{"formula": "Ag5NiSn2", "sg": "Pmm2, orthorhombic", "case": "applied [001]–[010] shear of +2.25%", "xc": "PBEsol", "mean distance to the nearest neighbour [Å]": 2.795, "shortest distance from Ag to its first shell of neighbours [Å]": 2.793, "longest distance from Ag to its first shell of neighbours [Å]": 3.075}
{"formula": "HfPtS2Se2", "sg": "P2/m", "case": "+3.38% shear strain between [001] and [010]", "xc": "PBE+D3(BJ)", "mean distance to the nearest neighbour [Å]": 2.489, "shortest distance from Hf to its first shell of neighbours [Å]": 2.539, "longest distance from Hf to its first shell of neighbours [Å]": 2.658}
{"formula": "ZrGeO4", "sg": "R-3m, rhombohedral", "case": "applied [1-100]–[0001] shear of +2.4%", "xc": "r²SCAN", "mean distance to the nearest neighbour [Å]": 1.787, "shortest distance from O to its first shell of neighbours [Å]": 1.726, "longest distance from O to its first shell of neighbours [Å]": 1.954}
{"formula": "ordered InTe0.5Se0.375S0.125", "case": "two-dimensional crystal, in-plane strain: +3%, biaxial", "xc": "PBEsol", "mean distance to the nearest neighbour [Å]": 2.728, "height between the outermost atoms [Å]": 5.336, "shortest distance from In to its first shell of neighbours [Å]": 2.603, "longest distance from In to its first shell of neighbours [Å]": 2.829}
{"formula": "ZrSSe", "case": "two-dimensional crystal", "xc": "PBEsol", "mean distance to the nearest neighbour [Å]": 2.606, "height between the outermost atoms [Å]": 3.244, "lattice constant a [Å]": 3.584, "mean distance from the Zr site to its 6 nearest neighbours [Å]": 2.631}
{"formula": "Fe2AlB2", "sg": "Cmmm, orthorhombic", "case": "(001) in-plane biaxial strain of +1.6%, no out-of-plane cell relaxation", "xc": "PBE", "mean distance to the nearest neighbour [Å]": 2.035, "shortest distance from Al to its first shell of neighbours [Å]": 2.319, "longest distance from Al to its first shell of neighbours [Å]": 2.319}
{"formula": "PdNi3SiGe3", "sg": "Pm, monoclinic", "case": "applied [001]–[010] shear of +2.25%", "xc": "PBEsol", "mean distance to the nearest neighbour [Å]": 2.342, "shortest distance from Pd to its first shell of neighbours [Å]": 2.420, "longest distance from Pd to its first shell of neighbours [Å]": 2.888}
{"formula": "ordered Ga0.5Al0.5N", "sg": "P3m1, trigonal", "case": "(0001) in-plane biaxial strain of -2.4%, no out-of-plane cell relaxation", "xc": "PBE", "mean distance to the nearest neighbour [Å]": 1.894, "shortest distance from Al to its first shell of neighbours [Å]": 1.884, "longest distance from Al to its first shell of neighbours [Å]": 1.887}
{"formula": "ReFeAs", "sg": "P-62m", "case": "on the lattice of MnFeAs", "xc": "PBE", "mean distance to the nearest neighbour [Å]": 2.398, "mean distance from the Re site to its 11 nearest neighbours [Å]": 2.665}
{"formula": "ZrN", "sg": "P63/mmc, hexagonal", "case": "+1% uniaxial deformation along [0001], cell otherwise fixed", "xc": "PBEsol", "mean distance to the nearest neighbour [Å]": 2.320, "shortest distance from N to its first shell of neighbours [Å]": 2.320, "longest distance from N to its first shell of neighbours [Å]": 2.320}
{"formula": "WMoS2Te2", "sg": "P3m1", "case": "-3% biaxial strain in the (0001) plane, other dimensions held", "xc": "PBE+D3(BJ)", "mean distance to the nearest neighbour [Å]": 2.524, "shortest distance from S to its first shell of neighbours [Å]": 2.391, "longest distance from S to its first shell of neighbours [Å]": 2.419}
{"formula": "AlIn4GaTe3Se3", "case": "sheet, +0.75% biaxial strain in its plane", "xc": "r²SCAN", "mean distance to the nearest neighbour [Å]": 2.598, "height between the outermost atoms [Å]": 5.452, "shortest distance from Ga to its first shell of neighbours [Å]": 2.526, "longest distance from Ga to its first shell of neighbours [Å]": 2.727}
{"formula": "bcc Fe", "sg": "Im-3m, cubic", "case": "(001) in-plane biaxial strain of +2%, no out-of-plane cell relaxation", "xc": "PBE", "mean distance to the nearest neighbour [Å]": 2.485, "shortest distance from Fe to its first shell of neighbours [Å]": 2.485, "longest distance from Fe to its first shell of neighbours [Å]": 2.485}
{"formula": "MnCl3", "case": "two-dimensional crystal, using the TiCl3 cell parameters", "xc": "PBE", "mean distance to the nearest neighbour [Å]": 2.378, "height between the outermost atoms [Å]": 2.740, "mean distance from the Mn site to its 6 nearest neighbours [Å]": 2.378}
{"formula": "PbBi2Se4", "case": "two-dimensional crystal, ΔL/L0 = +3% along the in-plane direction orthogonal to a shortest lattice vector, other dimensions clamped", "xc": "r²SCAN", "mean distance to the nearest neighbour [Å]": 2.951, "height between the outermost atoms [Å]": 10.44, "shortest distance from Pb to its first shell of neighbours [Å]": 3.067, "longest distance from Pb to its first shell of neighbours [Å]": 3.081}
{"formula": "Nb4C3N", "sg": "Pm-3m, cubic", "case": "using the Zr4C3N cell parameters", "xc": "PBEsol", "mean distance to the nearest neighbour [Å]": 2.322, "mean distance from the Nb site to its 6 nearest neighbours [Å]": 2.322}